formula, symmetry, functional, result
monoclinic Zn3SeS2, Cc, r²SCAN, Fröhlich αe 0.48; large electron polaron binding energy 18.5 meV; large-polaron mass m_pol (electrons) 0.186 mₑ; Fröhlich hole–LO-phonon coupling constant α 1.00; large hole polaron binding energy 38.6 meV; clamped-ion dielectric constant ε∞ for polaron modeling 5.76
orthorhombic calcium zirconium trioxide, -, r²SCAN, Fröhlich αe 2.77; large electron polaron binding energy 213.4 meV; large-polaron mass m_pol (electrons) 1.644 mₑ; Fröhlich hole–LO-phonon coupling constant α 3.83; large hole polaron binding energy 303.0 meV; clamped-ion dielectric constant ε∞ for polaron modeling 4.27
orthorhombic ZnGeN2, Pna21, r2SCAN+rVV10, Fröhlich αe 0.47; large electron polaron binding energy 40.0 meV; large-polaron mass m_pol (electrons) 0.220 mₑ; Fröhlich hole–LO-phonon coupling constant α 1.28; large hole polaron binding energy 111.4 meV; Fröhlich polaron mass for holes 1.837 mₑ